Computed values

We ran PBEsol on Ti2CaPbO6 (I-42m, #121) and found that its heat of formation is -2.8 eV/atom.
When pyrite-type RuS2 (ε_[111] = -4.5%, uniaxial) is calculated with r²SCAN, the hole effective mass mh* harmonically averaged over directions is 1.028 m₀.
We ran MACE-MPA-0 (machine-learned potential) on HfAl2SrO6 (P-3m1, #164) and found that its bulk modulus B0 is 150 GPa.
When Ca6Mn3FeO12 (R32) is calculated with r²SCAN, the net magnetization is 0.2 μB per atom.